First-principles data

Formula; Case; Theory; Co-P distance in the transition state (breaking bond) [Å]; Magnitude of the transition state's imaginary frequency (rigid slab) [cm-1]; Net Bader charge on the adsorbate in the transition state [e]; Zero-point correction to the forward barrier [eV]
*CoH(PF3)4 → *CoH(PF3)3 + *PF3 on CoSi(100) (Co/Si-terminated, Si precoverage 14.1 nm⁻²); 1.56 nm² cell; rev-vdW-DF2; 2.39; 11; -0.95; -0.05